First-principles data

When the reaction In(acac)* + 2 F* → In vacancy + InF2(acac)(g) at a top In atom (originally bonded to 3 O and 3 F) on fluorinated (111)-oriented slab of bixbyite In2O3 with 3.4 × 10¹⁴ fluorine atoms per cm² (1.78 nm² cell) is calculated with HSE06-D3(BJ)//r2SCAN+rVV10 (remark: not checked against measurements; a state may be metastable), the desorption energy of the etch product is 5.64 eV.

When one H2 molecule in densified SiO2 glass (at one cell's bottleneck, in a ring of 8 Si and 8 O atoms, centred 1.92 Å from the nearest atom of the undisturbed glass, closest contact H to O 2.18 Å) is calculated with PBE0-D3(BJ) on r2SCAN+rVV10 geometries (remark: not checked against measurements; the glass is a bond-switching model), the barrier to permeation (highest point of the easiest path through the glass, relative to the free gas) is 0.55 eV and the barrier to diffusion (highest point of the easiest path through the glass, relative to the lowest site) is 0.70 eV.

We ran harmonic transition-state theory on RPBE//rev-vdW-DF2 on the elementary step NH3(ads) + Cl(ads) → NH2(ads) + HCl(ads) on θ-CuAl2(001) with Al termination (remark: a lower minimum lies just before the saddle) and found that its log10 of the forward rate constant in s⁻¹ (200 °C, per site at unit coverages) is -3.9, its log10 of the forward rate constant in s⁻¹ (300 °C, per site at unit coverages) is -1.0 and its log10 of the forward rate constant in s⁻¹ (400 °C, per site at unit coverages) is 1.0.

We ran r2SCAN+rVV10 on a capacitor at V = 0 (film: wurtzite Al0.67Sc0.33N (0001), both electrodes: TaN (111) with Ta termination) (8 cation planes thick, ordered alloy with zigzag chains of the rarer cation, rock-salt TaN strained to fit the film, abrupt single-domain model, at the interface that the polarization points toward) (remark: not checked against measurements; the electrode is strained by up to 5.4%) and found that its areal density of contacts from the film's N to the electrode's Ta is 7.2 per nm², its shortest length of contacts from the film's N to the electrode's Ta is 2.42 Å, its mean length of contacts from the film's N to the electrode's Ta is 2.48 Å, its areal density of contacts from the film's Al to the electrode's Ta is 21.7 per nm², its shortest length of contacts from the film's Al to the electrode's Ta is 2.78 Å and its mean length of contacts from the film's Al to the electrode's Ta is 2.84 Å.

When an H atom (neighbours Zn at 1.67 Å (which has 4 O), In at 1.91 Å (5 O); nearest O at 2.31 and 2.31 Å) with the most spin in its sphere at interstitial H (charge 0; as H on metal; nearest metals Zn at 1.7 Å, In at 1.9 Å, Ga at 2.8 Å, Zn at 2.8 Å and In at 2.9 Å) in amorphous InGaZnO4 is calculated with LAK on r2SCAN geometries (remark: a learned potential made the glass; the structure isn't a minimum in HSE06; this form is never the stable one in HSE06), the isotropic ¹H hyperfine coupling is 575 MHz, the principal ¹H hyperfine value (smallest in size) is 573 MHz, the principal ¹H hyperfine value (middle in size) is 574 MHz and the principal ¹H hyperfine value (largest in size) is 578 MHz.

We ran PBEsol on BaRu2Ge2 (space group Fddd) (r2SCAN structure, axes a < b < c) and found that its ballistic conductance per area (across the (111) plane) is 0.156 ×10¹⁵ S/m².

We ran r²SCAN on nitrogen vacancy near the Si3N4/Si(001) interface (0.5 Å into the Si from interface 2, at a site bonded to 3 Si) (remark: one site in one model; shallow levels aren't counted) and found that its stable charge with the Fermi level at the VBM of Si is 1 e and its stable charge with the Fermi level at the CBM of Si is -1 e.

When polar orthorhombic (Pca21) HfO2 with La on 12.5% of the cation sites and Mo on 6.25% of the cation sites (stress-free, one quasi-random Hf26La4Mo2O64 cell, uniform polarization reversal with the polar and spacer layers swapping roles) is calculated with PBEsol (remark: not checked against measurements), the switching barrier is 22.0 meV per formula unit, the energy of the reversed state relative to the start, with the dopants left in place is 14.7 meV per formula unit and the spontaneous polarization (half the charge switched along c) is 43.9 μC/cm².

We ran PBE0-D3(BJ) on the gas-phase reaction [Sc(SiMe3)3]2 → 2 Sc(SiMe3)3 (remark: not checked against measurements) and found that its dissociation enthalpy at 298 K is 379.7 kJ/mol and its reaction entropy at 298 K and 1 bar is 301 J/(mol K).

We ran HISS on Si dangling-bond defect backed by Ge, O and Si, one each, near the interface of HfO2/SiO2 on Si0.75Ge0.25(001) strained to Si (0.6 Å into the Si0.75Ge0.25 from interface 1, the upper (001) face of Si0.75Ge0.25 against SiO2, total charge 0, reaction: Si-H + HF → Si-F + H2) (remark: one path at one site in one model; more than one step, with one saddle converged; not checked against measurements) and found that its energy of the transition state relative to the neutral passivated site alone and HF in the gas is 1.49 eV.

We ran detailed balance with unit sticking on optB88-vdW//rev-vdW-DF2 on AlI adsorbed on Mo(321) (remark: the same calculation in rev-vdW-DF2 missed its lab check on binding energies) and found that its log10 of the desorption rate constant in s⁻¹ (200 °C) is -24.9, its log10 of the desorption rate constant in s⁻¹ (300 °C) is -17.8 and its log10 of the desorption rate constant in s⁻¹ (400 °C) is -12.8.

When a surface O atom (bonded to Ir, and to Mo of the adsorbate; 0.8 Å above the adsorbate-free surface's top heavy atom) beside intact adsorbed MoO2Cl2 on Ir(111)-(2×2) with 0.25 ML of O in fcc sites (coverage 0.98 per nm²) is calculated with r2SCAN ΔSCF on r2SCAN+rVV10 geometries (remark: its lab check passed, but had no case like this; a bond of the surface opens), the core-level O 1s binding energy (from the Fermi level, calibrated to one measured line) is 529.78 eV.